Computed values

formula, symmetry, case, theory, remark, result
Ti3Si, Pm-3n, -, DFT (r2SCAN), -, lowest optical phonon frequency at Γ (imaginary shown as negative) 170.9 cm-1
chalcopyrite CuBSe2, -, "(100) in-plane biaxial strain of -4.5%, no out-of-plane cell relaxation", DFT (PBEsol), -, lowest optical phonon frequency at Γ (imaginary shown as negative) 55.22 cm-1
ZrCuIn2, P4/mmm, at the lattice parameters of ZrAgIn2, DFT (r2SCAN), -, lowest optical phonon frequency at Γ (imaginary shown as negative) 47.60 cm-1
AgPb2Br5, C2/c, at a pressure of 2 GPa, DFT (PBEsol), -, lowest optical phonon frequency at Γ (imaginary shown as negative) 18.39 cm-1; average ε∞ 6.914; static refractive index n(0) averaged over directions 2.630
Fe2CrCSn, P4/mmm, under uniaxial strain of -3% in the [001] direction, hybrid DFT (HSE06), doubtful, lowest optical phonon frequency at Γ (imaginary shown as negative) 140.3 cm-1
phosphorus, R-3m, -, r2SCAN+D3(BJ), -, lowest optical phonon frequency at Γ (imaginary shown as negative) 26.35 cm-1
RbMnSe2, I-4m2, -, hybrid DFT (HSE06), -, lowest optical phonon frequency at Γ (imaginary shown as negative) 66.78 cm-1
stannite Cu2ZnGeSe4, I-42m, "-3.6% uniaxial strain along [100], other dimensions held", PET-MAD-S 1.6 (machine-learned potential), -, lowest optical phonon frequency at Γ (imaginary shown as negative) 57.98 cm-1
In3Al2PSb4, R3m, "(0001) biaxial strain, ε = +3%", GAM, -, lowest optical phonon frequency at Γ (imaginary shown as negative) 25.82 cm-1
cubic K2SiH6, Fm-3m, -, DFT (r2SCAN), -, lowest optical phonon frequency at Γ (imaginary shown as negative) 132.2 cm-1
zinc bromide, P-3m1, -, r2SCAN+D3(BJ), -, lowest optical phonon frequency at Γ (imaginary shown as negative) 78.34 cm-1
MgPb2Sn2Se5, R3m, on the lattice of MgCd2Sn2Se5, PET-OMat-S (machine-learned potential), -, lowest optical phonon frequency at Γ (imaginary shown as negative) 42.38 cm-1
Zn2Mg2SeTe3, R3m, -, DFT (PBEsol), -, lowest optical phonon frequency at Γ (imaginary shown as negative) 28.46 cm-1
orthorhombic copper germanide, -, under uniaxial strain of -0.5% in the [001] direction, DFT (PBEsol), -, lowest optical phonon frequency at Γ (imaginary shown as negative) 106.8 cm-1
YV2Ga2, I4/mmm, -, hybrid DFT (HSE06), -, lowest optical phonon frequency at Γ (imaginary shown as negative) 138.5 cm-1
Zr3MoPt2Si3, Amm2, -, PET-OMat-S (machine-learned potential), -, lowest optical phonon frequency at Γ (imaginary shown as negative) 79.83 cm-1